Within r2SCAN+rVV10, a Zn-for-Ca substitution in alpha-CaF2 (1 of 8 replaced) is found to have a ΔE_sub of 5.64 eV. Within r2SCAN+SOC, a neutral Te vacancy in Ti4BTe2 [#87] (28-atom supercell, elemental reference states) (remark: doubtful: it includes the strain energy of another functional's geometry) is found to have a formation enthalpy of 3.39 eV. Within mBJ, CdZnSn2As4 [I-4] is found to have a calculated bandgap of 0.51 eV. Fr3FeF6(110) [#225] (13.5 Å thick layer) was studied in r²SCAN, where its magnetization M equals 0.50 μ_B/atom. A neutral W vacancy (next to 5 Mo and 3 W) in W4Mo3 [R3m] (28-atom cell) was studied in r²SCAN, where its mean density of states in a window of roughly ±0.4 eV centred on E_F equals 0.509 states/eV per atom. Zn3PbSe4 [#221] was studied in r²SCAN, where its mean atomic volume equals 21.6 Å3/atom. Within LDA, the (001) surface of beta-OsP4 [P-1] (18.7 Å film) is found to have a CBM depth below vacuum of 5.00 eV. Fr2Te3(110) [#36] (20.8 Å thick layer) was studied in r²SCAN, where its ionization potential (IP) equals 4.05 eV. Within HSE12s, Nb10Ge7(11-20) [#162] (7.8 Å thick layer) is found to have a calculated bandgap of 0.00 eV. Within HSE06, Pt3AuZn4(110) [#123] (8.1 Å thick layer) is found to have a mean density of states in a window of roughly ±0.2 eV centred on E_F of 0.265 states/eV per atom. Lu substituting for Nd in NdGa6 [P4/nbm] (1 in 4) was studied in MACE-MPA-0 (machine-learned potential), where its ΔE_sub equals 0.62 eV. HfSnSe2Te2(100) [#12] (6.2 Å thick layer) was studied in HSE06, where its mean density of states in a window of roughly ±0.2 eV centred on E_F equals 0.152 states/eV per atom.